First-principles data

HISS predicts that the LaO$_2$ (010) surface [Amm2] (5.6 Å film) has a calculated minimum direct band gap of 4.725 eV.
HSE06 gives the ordered Mg$_{0.25}$Zn$_{0.75}$S$_{0.75}$Se$_{0.25}$ (11$\bar{2}$0) surface [P3m1] (3.9 Å film) a calculated minimum direct band gap of 4.088 eV.
HSE06+D3 predicts that Sr$_2$SeBr$_2$ [R$\bar{3}$m] has a calculated minimum direct band gap of 4.694 eV.
HSE06 predicts that the Cs$_2$AgAuCl$_6$ (100) surface [I4/mmm] (14.4 Å film) has a calculated minimum direct band gap of 2.161 eV.
HSE06@PBE gives the (11-20) surface of CuPt-ordered In2PAs [R3m] (6.3 Å film) a calculated minimum direct band gap of 1.462 eV.
WC predicts that the BaAgBiSe$_3$ (010) surface [P2$_1$/m] (4.3 Å film) has a calculated minimum direct band gap of 1.877 eV.
HSE06 predicts that the (010) surface of Rb2Au2SeTe [Amm2] (7.0 Å film) (remark: doubtful: the cells may differ in a second way, such as a distortion that only some of them made, so their differences needn't come from the stated change) has a calculated minimum direct band gap of 2.603 eV.
HSE06 predicts that MgCdZnSe$_3$ [P3m1] has a calculated minimum direct band gap of 2.040 eV.
PBEsol predicts that the SrTiF$_6$ (11$\bar{2}$0) surface [R$\bar{3}$m] (3.6 Å film) has a calculated minimum direct band gap of 4.798 eV.
HISS gives the NaAg$_2$Cl$_3$ (110) surface [I4/mmm] (11.0 Å film) a calculated minimum direct band gap of 4.321 eV.
HSE06 gives the (100) surface of SrSbO2Cl [Cmcm] (8.5 Å film) a calculated minimum direct band gap of 2.800 eV.
HSE06 gives the ordered CdS$_{0.75}$Se$_{0.25}$ (010) surface [C2/m] (7.7 Å film) a calculated minimum direct band gap of 1.068 eV.
HSE06 predicts that the (110) surface of Ag1 Cl6 Cs2 Ir1 [Fm-3m, no. 225] (14.2 Å thick) has a calculated minimum direct band gap of 1.826 eV.
HSE06 gives the (010) surface of Pb3SSe2 [C2/c] (19.2 Å film) a calculated minimum direct band gap of 0.670 eV.
HSEsol predicts that the KCl$_3$ (001) surface [P$\bar{1}$] (15.2 Å film) has a calculated minimum direct band gap of 3.700 eV.
HSE06 gives wurtzite-derived Mg$_2$SbN$_3$ [Cmc2$_1$] a calculated minimum direct band gap of 2.764 eV.